When RuWCN (P-6m2) (pressurized to 6 GPa) is calculated with PBEsol, the density of states within about 0.2 eV of the Fermi level is 0.637 states/eV per atom. We ran r²SCAN+D3(BJ) on Si<sub>2</sub>CGe (P3m1) and found that its density of states within about 0.2 eV of the Fermi level is 0.181 states/eV per atom. We ran PBE+D3 on SbGaP<sub>2</sub> (P3m1) and found that its density of states within about 0.2 eV of the Fermi level is 0.373 states/eV per atom. We ran PBEsol on MnHfSi (P6<sub>3</sub>/mmc) (remark: doubtful) and found that its density of states within about 0.2 eV of the Fermi level is 1.033 states/eV per atom.